La8Al2Sb2Se3S in #12
functional: vdW-DF2
remark: doubtful: it includes the strain energy of another functional's geometry
mixing energy relative to La4AlSbSe2 and La4AlSbS2 in the P2/m structure: 0.207 meV/atom